We ran r2SCAN+rVV10 on a surface In atom (bonded to 5 O, and to O of the adsorbate; 1.4 Å below the adsorbate-free surface's top heavy atom; one of 2 alike) beside reacted HCOOH (split into CHO2 (on In) and H (on O)) on bixbyite (Ia-3) In2O3 with a hydroxylated (111) face carrying bridging OH at an areal density of 3.4 nm⁻² (adsorption density 0.56 nm⁻²) (remark: other products may be lower) and found that its smallest bond length d(In–O) is 2.12 Å, its longest In–O bond length is 2.27 Å and its d(In–O_ads) is 2.29 Å.